crystal, symmetry, system, theory, a [Å], lattice parameter b [Å], c lattice constant [Å], "doped-site bond distance d_avg, averaged over the 5 nearest neighbours [Å]", change in cell volume per atom [%]
orthorhombic indium iodide InI, Cmcm, "Te-on-I substitution, 1 out of 12", rev-vdW-DF2, 4.855, 12.77, 4.618, 3.158, -3.369